tetragonal PtCo2W in I-4m2; DFT-LDA; GBT spin-spiral twist rate 0 ° per nm